DFT-r2SCAN gives In2Ga2AsSb3 (R3m) a unit-cell edge length a of 4.411 Å and a c-axis length of 43.42 Å.

r2SCAN+D4 gives a (100)-oriented surface of orthorhombic Ag3Sb (Pmmn) (7.4 Å thick film) a calculated bandgap energy of 0.00 eV. In experiments on bulk Ag3Sb (phase not stated), the band gap is 0 eV (metallic, no gap).

HSE06@PBE predicts that a (001)-oriented surface of orthorhombic Zr2MgO5 (Cmcm) (10.4 Å thick film) has an ionization potential of 6.62 eV.

DFT-PBE gives a (11-20) film of AlBN2 (about 7 Å thick, with P for the outermost N) an electron affinity (EA) of 3.62 eV.

MACE-MPA-0 (machine-learned potential) predicts that orthorhombic PtCoFe (Imm2) has a bulk elastic modulus of 202 GPa.

DFT (LDA) gives a 2D slab of rhombohedral CrSiTe3 (R-3) (1 ML) an ionization potential of 5.18 eV.

DFT-PBEsol predicts that a 2D slab of Ga5InSe3Te2S has an average nearest-neighbour interatomic distance of 2.463 Å, a thickness d from the bottommost to the topmost atom of 5.059 Å, a unit-cell edge length a of 6.701 Å, a unit-cell parameter b of 11.53 Å, a mean interatomic distance between indium and its 4 nearest neighbouring atoms of 2.664 Å and a mean interatomic distance between gallium and its 4 nearest neighbouring atoms of 2.498 Å.

DFT-PBE predicts that ZrSc3InGa (P3m1) has a ρ_calc of 5.248 g/cm3, an average nearest-neighbour interatomic distance of 2.903 Å, a unit-cell edge length a of 4.937 Å, a c-axis length of 6.155 Å, a mean interatomic distance between scandium and its 11 nearest neighbouring atoms of 3.140 Å and a mean interatomic distance between zirconium and its 11 nearest neighbouring atoms of 3.195 Å.